PBEsol run on D019 Fe3Ge (space group P63/mmc), Al substituting for Fe, 1 in 18 finished: length of lattice vector a = 5.071 Å, lattice parameter c = 4.150 Å, mean dopant–neighbour distance over the 12 closest atoms = 2.559 Å, change in average atomic volume = 0.492 %
r2SCAN run on monoclinic Ti3NbO8 (space group #8), point defect P_O (site 3 of 8), site fraction 1/24 finished: DOS within ~0.4 eV of EF = 0.402 states/eV per atom
r2SCAN run on tetragonal Ir4LaGe6 (space group #121) finished: cell volume per atom = 18.2 A^3/atom
HSE06 run on orthorhombic AgBaSi(100) (space group #71), film thickness 6.7 Å finished: DOS within ~0.2 eV of EF = 0.574 states/eV per atom
r2SCAN run on hexagonal SnCu3(11-20) (space group #194), film thickness 13.7 Å finished: electron work function = 4.50 eV
HSE06+D3(BJ) run on triclinic Mo3NbSe6Te2 (space group #1), point defect P_Se (site 1 of 6), site fraction 1/12 finished: substitution energy E_sub = 1.23 eV
HSE06 run on triclinic W2Nb2S5Se3 (space group #1) finished: DOS within ~0.4 eV of EF = 0.284 states/eV per atom
HSE06 run on rhombohedral Ga3Ni4Mg(10-10) (space group #166), film thickness 4.7 Å (remark: doubtful: it includes the strain energy of another functional's geometry) finished: surface formation energy = 1.46 J m⁻²